DFT results

According to r2SCAN, CdGe2 in R-3m (on the lattice of MgGe2) has a N(E) within ~0.2 eV of E$_F$ of 0.273 states/eV per atom, a Fermi-surface average of v$_F$ of 10.58 10⁵ m/s, a modulus of rigidity (Hill average) of 24.53 GPa, a modulus of elasticity (Hill average) of 66.78 GPa, a stiffness matrix element C11 of 120.0 GPa and a stiffness matrix element C12 of 48.67 GPa.

At the r2SCAN level, rocksalt TiC in No. 225 shows a N(E) within ~0.2 eV of E$_F$ of 0.126 states/eV per atom.

At the vdW-DF2 level, In$_2$ScAlO$_6$ in No. 12 shows an E$_f$ of -2.60 eV per atom.

According to r2SCAN, BaPbMnO$_4$ in No. 42 (on the lattice of BaCaMnO4) (remark: doubtful) has a CBM effective mass of 0.43 m0.

At the SevenNet-0 (machine-learned potential) level, CrCoF$_6$ in No. 148 shows a modulus of rigidity (Hill average) of 25.46 GPa, a modulus of elasticity (Hill average) of 52.27 GPa, a stiffness matrix element C11 of 46.18 GPa, a stiffness matrix element C12 of -12.48 GPa, a stiffness matrix element C13 of 11.88 GPa and a stiffness matrix element C33 of 68.05 GPa.

At the HSE06+D3(BJ) level, V$_5$Se$_2$ in No. 139 shows a N(E) within ~0.2 eV of E$_F$ of 0.546 states/eV per atom.

At the PET-OMat-S (machine-learned potential) level, As4GeS8 in F-43m (remark: without LO-TO splitting) shows a highest Γ-point phonon frequency of 339 cm⁻¹.

At the LDA level, LaPt$_{12}$B$_6$ in No. 166 shows a N(E) within ~0.4 eV of E$_F$ of 0.391 states/eV per atom.